Calculated properties

Substitutional Fe on the Ga site at the Ga-core 30° Shockley partial in cubic GaSb (space group F-43m) (Burgers vector 1/6⟨112⟩, line along ⟨110⟩, glide plane (111), core structure: glide set, with its core atoms paired along the line, one defect per 17.3 Å of line) was studied in r²SCAN (remark: this method missed its lab check in Si; includes the potential of a charged line, which depends on the cell), where its binding energy to the dislocation (positive if they attract, charge -1) equals 0.14 eV. Within r²SCAN, substitutional As on the Ga site at the P-core 30° Shockley partial in cubic GaP (space group F-43m) (Burgers vector 1/6⟨112⟩, line along ⟨110⟩, glide plane (111), core structure: glide set, with its core atoms paired along the line, one defect per 15.4 Å of line) (remark: this method missed its lab check in Si) is found to have a binding energy to the dislocation (positive if they attract, Fermi level at mid-gap, charge 0 at the core and +1 in the bulk) of 1.27 eV and a binding energy to the dislocation (positive if they attract, charge 0) of 1.21 eV.